HISS gives SnCrS2 [R-3m] (collinear up-up-down state) a density of states within about 0.4 eV of the Fermi level of 0.132 states/eV per atom, a spin polarisation near the Fermi level of 5.82 %, a largest spin moment on one atom of 2.768 μB and an energy relative to the parallel start of -1.612 meV per Cr atom.

GGA-PBEsol predicts that WPO4F [C2/c] (ε_biax = +2% in the (001) plane, all other strains zero) has a density of states within about 0.4 eV of the Fermi level of 0.715 states/eV per atom, an energy relative to the unstrained cell of 4.676 meV/atom and a mean in-plane stress, positive in tension of 3.325 GPa.

HSE06 predicts that RuTiZrPb3O9 [Amm2] (biaxially strained by +2.4% in the (100) plane) has a density of states within about 0.4 eV of the Fermi level of 0.053 states/eV per atom, a spin polarisation near the Fermi level of -99.97 %, a largest spin moment on one atom of 1.244 μB, an energy relative to the unstrained cell of 9.424 meV/atom and a mean in-plane stress, positive in tension of 4.420 GPa.

GGA-PBEsol predicts that In8IrLa2 [P4/mmm] has a density of states within about 0.4 eV of the Fermi level of 0.403 states/eV per atom.

GGA-PBEsol gives μ-Co6Ta7 a density of states within about 0.4 eV of the Fermi level of 1.038 states/eV per atom.

r²SCAN predicts that PbFe5 [P4/mmm] (spin polarisation off) has a density of states within about 0.4 eV of the Fermi level of 2.194 states/eV per atom and an energy relative to the ferromagnetic start of 1094 meV per Fe atom.

vdW-DF predicts that ZrHf4S8Te2 [C2/m] (under 1.5 GPa pressure) has a density of states within about 0.4 eV of the Fermi level of 0.188 states/eV per atom.

GGA-PBEsol gives SnGa6Pd8Ge [R3] (biaxially strained by +1% in the (0001) plane) a density of states within about 0.4 eV of the Fermi level of 0.218 states/eV per atom, an energy relative to the unstrained cell of 1.952 meV/atom and a mean in-plane stress, positive in tension of 2.101 GPa.

AM05 gives SnC9Si2 [P-4m2] a density of states within about 0.4 eV of the Fermi level of 0.069 states/eV per atom.

mTASK predicts that SnHfSi4CGe5 [R3] has a density of states within about 0.4 eV of the Fermi level of 0.368 states/eV per atom.

HSE06 predicts that SnSc6Te4S [C2/m] (lattice parameters set to Sc6GeTe4S values) has a density of states within about 0.4 eV of the Fermi level of 0.430 states/eV per atom.

GGA-PBEsol gives OsBi6O12 [R-3] (at 4 GPa) a density of states within about 0.4 eV of the Fermi level of 0.310 states/eV per atom.

MGGAC predicts that Pt4Cr [P-1] has a density of states within about 0.4 eV of the Fermi level of 1.080 states/eV per atom and a largest spin moment on one atom of 3.208 μB.

HSE06 predicts that Pt6Ta7 [R-3m] (under uniaxial strain of -0.5% in the [11-20] direction) has a density of states within about 0.4 eV of the Fermi level of 0.501 states/eV per atom.

r²SCAN predicts that ZrRuSi [Pnma] (+2.4% uniaxial strain along [001]) has a density of states within about 0.4 eV of the Fermi level of 0.464 states/eV per atom, an energy relative to the unstrained cell of 4.099 meV/atom and a uniaxial stress, positive in tension of 3.463 GPa.

optPBE-vdW gives W2Rh2CoAl5 [P-1] (P-1 order) a density of states within about 0.4 eV of the Fermi level of 0.447 states/eV per atom.

LDA gives Ti4MgCaO8 [Amm2] a density of states within about 0.4 eV of the Fermi level of 0.428 states/eV per atom.

LDA gives NiLa2S4 [Fmmm] a density of states within about 0.4 eV of the Fermi level of 0.298 states/eV per atom and a largest spin moment on one atom of 0.306 μB.

GGA-PBEsol gives Fe2RuNi2Cu [C2] (spins parallel) a density of states within about 0.4 eV of the Fermi level of 1.091 states/eV per atom, a spin polarisation near the Fermi level of -1.85 % and a largest spin moment on one atom of 2.350 μB.

vdW-DF2 gives C10H6Cl2AgI4N2 [P-1] (lattice parameters set to C10H6Cl2CuI4N2 values) a density of states within about 0.4 eV of the Fermi level of 0.116 states/eV per atom.

HSE06 gives RuPuB4 [Cmmm] (remark: not the ground state) a density of states within about 0.4 eV of the Fermi level of 0.119 states/eV per atom, a spin polarisation near the Fermi level of 23.85 % and a largest spin moment on one atom of 4.406 μB.

GGA-PBEsol gives MnCoFe6Pt2Ni6 [Cm] a density of states within about 0.4 eV of the Fermi level of 1.139 states/eV per atom, a spin polarisation near the Fermi level of -27.84 % and a largest spin moment on one atom of 2.966 μB.

GGA-PBEsol predicts that ZnMn3C2 [P6_3/mmc] (opposite spins on successive (11-20) layers) has a density of states within about 0.4 eV of the Fermi level of 0.770 states/eV per atom, a largest spin moment on one atom of 1.744 μB and an energy relative to the ferromagnetic start of 102.5 meV per Mn atom.

GGA-PBEsol predicts that VNbO4 [Cmm2] (spins 120° spiral) has a density of states within about 0.4 eV of the Fermi level of 0.640 states/eV per atom, a largest spin moment on one atom of 1.348 μB and an energy relative to the parallel start of 69.98 meV per V atom.